Simulation summary

SrCu2Al (R-3m), (10-14)-oriented surface
functional: r²SCAN
work function Φ: 3.17 eV

Sc3Ag2Zn2 (I4mm), (110)-oriented surface
functional: r²SCAN
work function Φ: 3.89 eV

Y2C2Te (Pnma), (112) surface
functional: r²SCAN+rVV10
work function Φ: 2.51 eV

RhCuAl2 (Fm-3m), (211) surface
functional: r²SCAN+rVV10
work function Φ: 4.55 eV

Hf3Bi2 (I4/mmm), (001)-oriented surface
functional: optB86b-vdW
work function Φ: 4.62 eV

Sc2Co3Si (P63/mmc), (10-10)-oriented surface
functional: r²SCAN
work function Φ: 3.54 eV

Ti2CuAuSi2 (P-4m2), (110)-oriented surface
functional: r²SCAN
work function Φ: 4.58 eV

Al2Ti2Se4S3 (P-3m1), (0001) surface
functional: vdW-DF3-opt2
work function Φ: 7.25 eV

Mg2RhGa (P63/mmc), (0001)-oriented surface
functional: r²SCAN+rVV10
work function Φ: 3.21 eV

Ca2Y3Ge3 (P63/mcm), (10-12)-oriented surface
functional: GGA-PBEsol
work function Φ: 3.49 eV

LiTa4Os5 (C2/m), (310)-oriented surface
functional: r²SCAN
work function Φ: 4.47 eV

CoNi2B (Pnma), (011)-oriented surface
functional: r²SCAN
work function Φ: 4.61 eV

HfPt5Sn (P4/mmm), (001)-oriented surface
functional: LDA
work function Φ: 5.03 eV

Mn2CoAs3 (R-3m), (01-12)-oriented surface
functional: r²SCAN
work function Φ: 4.75 eV

LaPaC2 (R-3m), (01-18)-oriented surface
functional: r²SCAN+rVV10
work function Φ: 2.41 eV

Ru2ZnSn (Fm-3m), (110)-oriented surface
functional: r²SCAN+rVV10
work function Φ: 4.63 eV

Cr3Pt2N2 (P-3m1), (0001) surface
functional: r²SCAN
work function Φ: 4.86 eV

KLa4Te5 (R-3m), (0001)-oriented surface
functional: r²SCAN+rVV10
work function Φ: 1.01 eV

Y6Hf12Ga4N9 (C2/m), (001) surface
functional: GGA-PBEsol
work function Φ: 3.12 eV

Lu5Ag2Sb (I4/mcm), (310)-oriented surface
functional: r²SCAN+rVV10
work function Φ: 3.47 eV

V2WRe4Al (I4/mmm), (102)-oriented surface
functional: r²SCAN
work function Φ: 4.31 eV

Pt5Bi2Sb4 (P-3m1), (0001)-oriented surface
functional: r²SCAN+D4
work function Φ: 3.99 eV

ScRh2Ga (Fm-3m), (210) surface
functional: r²SCAN
work function Φ: 3.74 eV

V2Ga5 (P4/mbm), (001)-oriented surface
functional: r²SCAN
work function Φ: 3.69 eV

Co2VSi (Fm-3m), (111)-oriented surface
functional: r²SCAN
work function Φ: 4.84 eV

Ca3Sc8In3S16 (P63/mmc), (0001)-oriented surface
functional: r²SCAN+rVV10
work function Φ: 3.68 eV

LaIr2Si (I41/amd), (118) surface
functional: r²SCAN
work function Φ: 3.86 eV

ZrGeSi (Cmcm), (130)-oriented surface
functional: r²SCAN
work function Φ: 4.19 eV

SrPb2Bi (Cmcm), (041)-oriented surface
functional: r²SCAN+rVV10
work function Φ: 3.71 eV

TaNbAuN (Cmcm), (001) surface
functional: r²SCAN
work function Φ: 4.04 eV

Mg3GeN (Pm-3m), (210)-oriented surface
functional: r²SCAN
work function Φ: 3.92 eV

ScNi4As2 (Cmmm), (010)-oriented surface, spin-unpolarized
functional: r²SCAN
work function Φ: 3.29 eV